First-principles data

[HSE06 with spin-orbit coupling] tetragonal CdSiTe3 [#136]: Eg (HSE06+SOC) = 1.68 eV, HSE06 spin splitting at the valence band maximum = 0.000 meV, linear-in-k spin-splitting parameter of the valence band edge from HSE06 = 0.00 eV Å, Rashba character of the spin texture around the valence band maximum in HSE06 = 0.00 %, HSE06 spin-splitting energy ΔE at the CBM = 0.000 meV, linear spin-splitting coefficient at the conduction band minimum (HSE06) = 0.00 eV Å
[HSE06 with spin-orbit coupling] Mg2CdTe3 [Cc]: Eg (HSE06+SOC) = 2.47 eV, HSE06 spin splitting at the valence band maximum = 0.000 meV, linear-in-k spin-splitting parameter of the valence band edge from HSE06 = 0.03 eV Å, Rashba character of the spin texture around the valence band maximum in HSE06 = 0.00 %, HSE06 spin-splitting energy ΔE at the CBM = 0.000 meV, linear spin-splitting coefficient at the conduction band minimum (HSE06) = 0.02 eV Å
[HSE06 with spin-orbit coupling] spinel WNa2O4: Eg (HSE06+SOC) = 6.75 eV, HSE06 spin splitting at the valence band maximum = 0.000 meV, VBM Rashba splitting coefficient calculated with HSE06 = 0.00 eV Å, HSE06 spin-splitting energy ΔE at the CBM = 0.000 meV, HSE06 conduction-band-edge Rashba constant = 0.00 eV Å, valley splitting at the valence band maximum (HSE06) = 0.000 meV
[HSE06 with spin-orbit coupling] Cd2Si2SbAs3 [C2]: Eg (HSE06+SOC) = 1.08 eV, HSE06 spin splitting at the valence band maximum = 15 meV, linear-in-k spin-splitting parameter of the valence band edge from HSE06 = 0.48 eV Å, Rashba character of the spin texture around the valence band maximum in HSE06 = 9 %, HSE06 share of the spin texture along one axis near the VBM = 68 %, overall single-axis fraction of the VBM spin texture (HSE06) = 66 %
[HSE06 with spin-orbit coupling] SbB3N3Cl3 [P21]: Eg (HSE06+SOC) = 3.34 eV, HSE06 spin splitting at the valence band maximum = 0.000 meV, linear-in-k spin-splitting parameter of the valence band edge from HSE06 = 0.00 eV Å, Rashba character of the spin texture around the valence band maximum in HSE06 = 0.00 %, HSE06 spin-splitting energy ΔE at the CBM = 69 meV, linear spin-splitting coefficient at the conduction band minimum (HSE06) = 0.28 eV Å